Computed values

| formula | functional | remark | result |
|---|---|---|---|
| elementary step cyclo[C(CHC)CHCHCHCHCH]* + O* -> cyclo[C(CC)CHCHCHCHCH]* + OH* on the Ru(10-15) surface | harmonic transition-state theory on optB88-vdW//rev-vdW-DF2 | the same calculation in rev-vdW-DF2 missed its lab check on barriers | log10 of the forward rate constant in s⁻¹ at 200 °C, per site at unit coverages -4.1; log10 of the forward rate constant in s⁻¹ at 300 °C, per site at unit coverages -1.1; log10 of the forward rate constant in s⁻¹ at 400 °C, per site at unit coverages 1.1; 300 °C reverse rate constant per site at unit coverages, log10(k/s⁻¹) 2.7 |
| reaction Mo((CH3)3CN)2(N(CH3)2)2* → Mo(CH3C(CH2)(CH3)N)((CH3)3CN)(N(CH3)2)2* + H* on Mo(111) | harmonic transition-state theory on optB88-vdW//rev-vdW-DF2 | the same calculation in rev-vdW-DF2 missed its lab check on barriers | base-10 logarithm of the forward reaction rate constant in s⁻¹ at 200 °C 7.9; base-10 logarithm of the forward reaction rate constant in s⁻¹ at 300 °C 8.8; base-10 logarithm of the forward reaction rate constant in s⁻¹ at 400 °C 9.4; 300 °C reverse rate constant per site at unit coverages, log10(k/s⁻¹) 4.8; log10 of the reactive sticking probability at 300 °C 0.0 |